ferroelectric LiNbO3, Mo-for-Nb substitution
functional: r²SCAN
remark: the spin is unsure
m_loc(Mo), q = -2, PAW-sphere projection: 2.07 Bohr magnetons

sinoite (Si2ON2), Mo-for-Si substitution
functional: r²SCAN
remark: the spin is unsure
m_loc(Mo), q = 0, PAW-sphere projection: 1.62 Bohr magnetons
m_loc(Mo), q = -2, PAW-sphere projection: 1.57 Bohr magnetons
m_loc(Mo), q = -3, PAW-sphere projection: 0.73 Bohr magnetons

ordered PbZr0.5Ti0.5O3 (R3m, rhombohedral), Mo-for-Zr substitution
functional: r²SCAN
remark: the spin is unsure
m_loc(Mo), q = -1, PAW-sphere projection: 2.25 Bohr magnetons

ordered Sc0.125Al0.875N (Cm, monoclinic), Mo-for-Sc substitution, alloy with an ordered atomic arrangement
functional: r²SCAN
remark: the spin is unsure
m_loc(Mo), q = +1, PAW-sphere projection: 1.59 Bohr magnetons
m_loc(Mo), q = -2, PAW-sphere projection: 3.07 Bohr magnetons

GaAl7N8 (Cm), Mo on Ga's site, an ordered alloy
functional: r²SCAN
remark: the spin is unsure
m_loc(Mo), q = +1, PAW-sphere projection: 1.61 Bohr magnetons
m_loc(Mo), q = -1, PAW-sphere projection: 2.72 Bohr magnetons
m_loc(Mo), q = -2, PAW-sphere projection: 3.20 Bohr magnetons

wurtzite AlN, Mo-for-Al substitution
functional: r²SCAN
remark: the spin is unsure
m_loc(Mo), q = +1, PAW-sphere projection: 1.60 Bohr magnetons
m_loc(Mo), q = -1, PAW-sphere projection: 2.76 Bohr magnetons
m_loc(Mo), q = -2, PAW-sphere projection: 3.25 Bohr magnetons

ZrO2 (P42/nmc), interstitial Mo
functional: r²SCAN
remark: the spin is unsure; a lower state may be missing; this charge state isn't settled
m_loc(Mo), q = +5, PAW-sphere projection: 0.64 Bohr magnetons
m_loc(Mo), q = +3, PAW-sphere projection: 0.67 Bohr magnetons

zincite (ZnO), Mo at an interstitial site
functional: r²SCAN
remark: the spin is unsure; a lower state may be missing; the guest may have taken a host atom's site; this charge state isn't settled
m_loc(Mo), q = +5, PAW-sphere projection: 0.81 Bohr magnetons
m_loc(Mo), q = +4, PAW-sphere projection: 1.61 Bohr magnetons